DFT results

Q: What does r2SCAN+rVV10 give for LiC3I (P3)?
A: The magnetic moment is 0.00 μB/atom.

Task: estimate the PBE result for CaNiSb (P2_13, cubic).
Answer: density 5.18 g/cm³, energy above competing phases 101 meV/atom, cohesive energy 3.69 eV/atom and states at Fermi level 0.29 per eV per atom

Task: estimate the r²SCAN result for WCoGa8 (Pm-3m, cubic).
Answer: magnetic moment 0.00 μB/atom

Task: estimate the r²SCAN result for Fe2TiSb (Fm-3m, cubic).
Answer: density 8.38 g/cm³, energy above competing phases 137 meV/atom, cohesive energy 4.29 eV/atom and states at Fermi level 0.29 per eV per atom

Q: What does HSE06 give for RbSi3As3 (Pmn21)?
A: The calculated least direct gap is 1.45 eV.

Q: What does a learned potential, on a structure that the potential relaxed and DFT didn't give for Li4NbBN4 (R-3m, rhombohedral)?
A: The volume by a learned potential, on a structure that it relaxed and DFT didn't is 9.94 Å³ per atom, the formation energy by a learned potential, on a structure that it relaxed and DFT didn't is -0.757 eV per atom and the energy above rivals by a learned potential, on a structure that it relaxed and DFT didn't is 215 meV per atom.

Task: estimate the r2SCAN+U result for MnSnCl4 (Fdd2, orthorhombic).
Answer: formation energy -1.33 eV/atom

Q: What does r2SCAN+D4 give for YNbSe2Br5 (F222, orthorhombic)?
A: The density is 4.31 g/cm³ and the energy above competing phases is 33 meV/atom.

Task: estimate the PBE result for YOsIrB2 (F222, orthorhombic).
Answer: magnetic moment 0.00 μB/atom

Q: What does r²SCAN give for LiZnAlF6 (P-31c)?
A: The volume is 10.0 Å³/atom.

Q: What does r2SCAN+D4 give for Hg2P2Se6 (C2/c, monoclinic)?
A: The magnetic moment is 0.00 μB/atom.

Q: What does a study of an altermagnet's splitting in HSE06 (with r2SCAN+U's k-mesh correction) give for MnFe2O3(OH)3 (Pmn21) (remark: from a coarse k-mesh)?
A: The mean altermagnetic splitting in HSE06 is 0.084 eV.